- UTh2O6 (space group P-3m1, trigonal), temperature: 2400: PET-OMat mean CLTE, 300 K to 2400 K (MD, universal potential) 17.5 ×10⁻⁶ K⁻¹, axial CTE anisotropy α_max − α_min (300–2400 K, universal MLIP MD) 2.0 ×10⁻⁶ K⁻¹
- CeTh2O6 (space group P-3m1), temperature: 2400: PET-OMat mean CLTE, 300 K to 2400 K (MD, universal potential) 17.6 ×10⁻⁶ K⁻¹, axial CTE anisotropy α_max − α_min (300–2400 K, universal MLIP MD) 0.7 ×10⁻⁶ K⁻¹
- Ta3ZrN2 (space group P31m, trigonal), temperature: 2400: PET-MAD mean CLTE, 300 K to 2400 K (MD, universal potential) 7.5 ×10⁻⁶ K⁻¹, axial CTE anisotropy α_max − α_min (300–2400 K, universal MLIP MD) 2.6 ×10⁻⁶ K⁻¹